Bi(0001) deposited on ZrO$_{2}$(110) (polar orthorhombic hafnia structure) by r2SCAN+rVV10 with HSE06 band edges → barrier height Φ$_{Bn}$ 2.42 eV
TiN(100)/InSe(0001) (P-6m2) by r2SCAN+rVV10 with HSE06 band edges (remark: this method failed a lab check: a barrier's change between two metals on one substrate) → barrier height Φ$_{Bn}$ -0.491 eV, barrier height Φ$_{Bp}$ 1.59 eV
Pd(001) on HfO2(100) (polar orthorhombic hafnia structure) by r2SCAN+rVV10 with HSE06 band edges → barrier height Φ$_{Bn}$ 2.47 eV
ZrSi$_{2}$(010)/ZrSe$_{2}$(0001) by r2SCAN+rVV10 with HSE06 band edges (remark: this method failed a lab check: a barrier's change between two metals on one substrate) → barrier height Φ$_{Bn}$ 0.122 eV, barrier height Φ$_{Bp}$ 0.724 eV
Au(100)/KZnF$_{3}$(100) by r2SCAN+rVV10 with HSE06 band edges (remark: this method failed a lab check: a barrier's change between two metals on one substrate) → barrier height Φ$_{Bn}$ 3.17 eV, barrier height Φ$_{Bp}$ 3.21 eV
Co(0001) deposited on HfO$_{2}$(101) (tetragonal zirconia structure) by r2SCAN+rVV10 with HSE06 band edges → barrier height Φ$_{Bn}$ 2.65 eV
Al(110)/GdScO$_{3}$(001) by r2SCAN+rVV10 with HSE06 band edges (remark: this method failed a lab check: a barrier's change between two metals on one substrate; 4f levels left out) → barrier height Φ$_{Bn}$ 3.08 eV, barrier height Φ$_{Bp}$ 3.20 eV
Ca/BAs(001) by r2SCAN with HSE06 band edges (remark: this method failed a lab check: a barrier's change between two contacts on one III–V crystal; this method failed a lab check: a barrier's change between two nitrides or other such compounds on Si or Ge) → barrier height Φ$_{Bn}$ 1.17 eV, barrier height Φ$_{Bp}$ 0.587 eV